crystal & symmetry & functional & result \\
\hline
CuTiF$_6$ & Fm$\bar{3}$m & DFT (PBEsol) & E$_f$ -2.66 eV per atom \\
Ni$_3$Cu$_2$Pt & C2/m & EAM (force field) & Hill shear modulus 71.82 GPa; E$_{VRH}$ 190.7 GPa; max. Γ phonon freq. (computed cell) 300.4 cm-1; NiPt–NiCu mixing energy (R$\bar{3}$m endmembers as reference) -37.11 meV atom⁻¹; ν$_H$ 0.328; longitudinal acoustic velocity (polycrystalline average) 4.812 km/s \\